Simulation summary

[revTPSS] PtCuAl6 (P4/mmm, #123) (remark: doubtful: it includes the strain energy of another functional's geometry): formation energy = -0.30 eV per atom
[GGA-PBEsol] Zn3BN3 (P4/mmm, #123): density of electronic states g(E) within roughly 0.2 eV on either side of the Fermi level = 0.069 states/eV per atom, c11 = 286.9 GPa, c12 = 82.74 GPa, c13 = 83.91 GPa, c33 = 277.7 GPa, c44 = 20.34 GPa
[SCAN] YNiSb (F-43m), +1.6% biaxial strain in the (001) plane: strain energy Es = 7.203 meV/atom, average in-plane normal stress (+ tensile, − compressive) = 3.571 GPa
[r2SCAN meta-GGA] Cs2SnO2 (P-1): computed band gap = 1.80 eV